gallium aluminum phosphide Ga3AlP4 (No. 215), N_i, an ordered alloy, with the pure elements as reservoirs / HSE06 (remark: a lower state may be missing; not checked against measurements) / midgap formation energy 2.32 eV / stable charge state q at midgap EF 0.00 e / formation energy at the VBM for charge state +2 1.89 eV / formation energy at the VBM for charge state +1 2.02 eV / formation energy at the VBM for charge state 0 2.32 eV / formation energy at the VBM for charge state -1 3.58 eV
Al4Sb3As (No. 215), Mn_i, an ordered alloy, with the pure elements as reservoirs / rev-vdW-DF2 with HSE06 band edges (remark: a lower state may be missing; not checked against measurements) / midgap formation energy 1.72 eV / stable charge state q at midgap EF 1 e
HfZrO4 (P-1), K on Hf's site, an ordered alloy, with the pure elements as reservoirs / rev-vdW-DF2 with HSE06 band edges (remark: not checked against measurements) / midgap formation energy 8.56 eV / stable charge state q at midgap EF -3 e
indium aluminum phosphide InAlP2 (No. 115), Ge_In, with the pure elements as reservoirs / HSE06 (remark: a lower state may be missing; not checked against measurements) / midgap formation energy 0.85 eV / stable charge state q at midgap EF 1 e / formation energy at the VBM for charge state +1 -0.28 eV / formation energy at the VBM for charge state 0 1.59 eV / formation energy at the VBM for charge state -1 3.76 eV